{"compound": "Y2NiPdO6", "space_group": "P21/c", "system": "at T = 300 K", "method": "r2SCAN+U", "intragranular κ_lat along the a axis (grain size 100 nm) [W/(m·K)]": 3.7, "lattice contribution to the thermal conductivity along b within one grain of size 100 nm [W/(m·K)]": 4.2, "κ_L ∥ c (within one 100 nm grain) [W/(m·K)]": 3.6}